Calculated properties

Task: estimate the GGA-PBEsol result for Cd$_{3}$Hg$_{2}$S$_{2}$Te$_{3}$ (space group Imm2, No. 44).
Answer: V/N 30.3 Å³/atom